Relaxed structures from a DFT study of SiH4 adsorbed on Ru(10-15) precovered with 5.9 Si per nm²

They can include metastable forms and reference structures, such as a clean host or a free molecule. Learned potentials proposed many of the starting structures, and made any amorphous part.

A slab (H4Ru80Si9), relaxed in rev-vdW-DF2 with the first 40 atoms held:
93
Lattice="12.5651 0 0 -1.1695 10.7792 0 0 0 25" pbc="T T F"
Ru 6.883 0.747 6
Ru 6.591 3.442 6
Ru 6.299 6.136 6
Ru 6.006 8.831 6
Ru 0.308 0.034 6.134
Ru 0.016 2.728 6.134
Ru -0.276 5.423 6.134
Ru -0.569 8.118 6.134
Ru 4.544 1.856 6.803
Ru 4.252 4.551 6.803
Ru 3.96 7.246 6.803
Ru 3.667 9.941 6.803
Ru 10.535 1.143 6.937
Ru 10.242 3.838 6.937
Ru 9.95 6.533 6.937
Ru 9.657 9.227 6.937
Ru 2.498 0.271 7.607
Ru 2.205 2.966 7.607
Ru 1.913 5.661 7.607
Ru 1.621 8.355 7.607
Ru 8.196 2.252 7.741
Ru 7.903 4.947 7.741
Ru 7.611 7.642 7.741
Ru 7.318 10.337 7.741
Ru 0.159 1.381 8.411
Ru -0.134 4.075 8.411
Ru -0.426 6.77 8.411
Ru -0.718 9.465 8.411
Ru 6.149 0.667 8.544
Ru 5.857 3.362 8.544
Ru 5.564 6.057 8.544
Ru 5.272 8.752 8.544
Ru 10.385 2.49 9.214
Ru 10.092 5.185 9.214
Ru 9.8 7.88 9.214
Ru 9.508 10.574 9.214
Ru 3.81 1.777 9.348
Ru 3.518 4.471 9.348
Ru 3.225 7.166 9.348
Ru 2.933 9.861 9.348
Ru 8.302 0.899 10.008
Ru 8.006 3.596 10.008
Ru 7.716 6.293 10.008
Ru 7.431 8.986 9.996
Ru 1.765 0.19 10.18
Ru 1.474 2.886 10.179
Ru 1.179 5.582 10.181
Ru 0.896 8.277 10.187
Ru 5.413 7.401 10.844
Ru 5.12 10.102 10.844
Ru 5.998 2.019 10.858
Ru 5.707 4.704 10.857
Ru 11.976 1.296 10.961
Ru 11.682 3.994 10.962
Ru 11.39 6.692 10.965
Ru 11.098 9.382 10.966
Ru 3.971 0.419 11.555
Ru 3.679 3.127 11.55
Ru 3.383 5.833 11.554
Ru 9.038 7.798 11.649
Ru 3.111 8.517 11.581
Ru 8.746 10.491 11.649
Ru 9.62 2.407 11.651
Ru 9.328 5.103 11.651
Ru 1.548 1.527 12.513
Ru 1.255 4.228 12.515
Ru 0.967 6.924 12.517
Ru 0.674 9.614 12.518
Ru 7.619 0.815 12.587
Ru 7.345 3.522 12.568
Ru 7.03 6.226 12.588
Ru 6.713 8.907 12.6
Ru 11.771 2.637 13.186
Ru 11.481 5.339 13.187
Ru 11.184 8.031 13.189
Ru 10.893 10.723 13.186
Ru 4.701 7.348 13.339
Ru 4.413 10 13.339
Ru 5.29 1.891 13.47
Ru 4.987 4.677 13.469
Si 9.856 1.065 13.745
Si 9.584 3.768 13.731
Si 9.271 6.463 13.746
Si 8.974 9.153 13.74
Si 3.322 0.354 13.847
Si 3.019 3.052 13.822
Si 2.736 5.754 13.846
Si 2.459 8.446 13.888
H 6.067 1.541 14.917
H 5.673 5.179 14.919
Si 5.893 3.366 15.302
H 7.275 3.515 15.846
H 5.011 3.269 16.509

A slab (H4Ru80Si9), relaxed in rev-vdW-DF2 with the first 40 atoms held:
93
Lattice="12.5651 0 0 -1.1695 10.7792 0 0 0 25" pbc="T T F"
Ru 6.883 0.747 6
Ru 6.591 3.442 6
Ru 6.299 6.136 6
Ru 6.006 8.831 6
Ru 0.308 0.034 6.134
Ru 0.016 2.728 6.134
Ru -0.276 5.423 6.134
Ru -0.569 8.118 6.134
Ru 4.544 1.856 6.803
Ru 4.252 4.551 6.803
Ru 3.96 7.246 6.803
Ru 3.667 9.941 6.803
Ru 10.535 1.143 6.937
Ru 10.242 3.838 6.937
Ru 9.95 6.533 6.937
Ru 9.657 9.227 6.937
Ru 2.498 0.271 7.607
Ru 2.205 2.966 7.607
Ru 1.913 5.661 7.607
Ru 1.621 8.355 7.607
Ru 8.196 2.252 7.741
Ru 7.903 4.947 7.741
Ru 7.611 7.642 7.741
Ru 7.318 10.337 7.741
Ru 0.159 1.381 8.411
Ru -0.134 4.075 8.411
Ru -0.426 6.77 8.411
Ru -0.718 9.465 8.411
Ru 6.149 0.667 8.544
Ru 5.857 3.362 8.544
Ru 5.564 6.057 8.544
Ru 5.272 8.752 8.544
Ru 10.385 2.49 9.214
Ru 10.092 5.185 9.214
Ru 9.8 7.88 9.214
Ru 9.508 10.574 9.214
Ru 3.81 1.777 9.348
Ru 3.518 4.471 9.348
Ru 3.225 7.166 9.348
Ru 2.933 9.861 9.348
Ru 8.304 0.902 9.996
Ru 8.01 3.597 9.994
Ru 7.718 6.291 9.997
Ru 7.427 8.986 9.997
Ru 1.767 0.194 10.192
Ru 1.467 2.889 10.193
Ru 1.175 5.578 10.192
Ru 0.89 8.274 10.192
Ru 5.998 2.012 10.846
Ru 5.702 4.71 10.848
Ru 5.414 7.405 10.848
Ru 5.122 10.098 10.848
Ru 11.97 1.293 10.968
Ru 11.678 3.993 10.982
Ru 11.384 6.693 10.967
Ru 11.09 9.383 10.987
Ru 3.973 0.43 11.565
Ru 9.611 2.404 11.649
Ru 3.675 3.125 11.564
Ru 9.318 5.103 11.649
Ru 3.382 5.822 11.563
Ru 9.032 7.799 11.645
Ru 3.096 8.517 11.565
Ru 8.74 10.489 11.645
Ru 1.556 1.528 12.507
Ru 1.285 4.229 12.492
Ru 0.971 6.924 12.508
Ru 0.672 9.615 12.514
Ru 7.578 0.819 12.601
Ru 7.276 3.515 12.596
Ru 6.992 6.214 12.602
Ru 6.708 8.908 12.603
Ru 11.175 8.053 13.195
Ru 10.887 10.701 13.195
Ru 5.274 1.929 13.349
Ru 11.735 2.602 13.319
Ru 11.436 5.365 13.321
Ru 4.693 7.33 13.347
Ru 4.398 10.018 13.348
Ru 4.982 4.633 13.354
Si 9.81 1.04 13.725
Si 9.484 3.756 13.7
Si 9.22 6.479 13.724
Si 8.963 9.152 13.754
Si 3.337 0.357 13.875
Si 3.065 3.053 13.872
Si 2.771 5.761 13.871
Si 2.458 8.447 13.876
H -0.58 5.831 14.846
H -0.204 2.279 14.856
Si -0.384 4.051 15.234
H 0.964 4.195 15.864
H 11.227 3.946 16.383
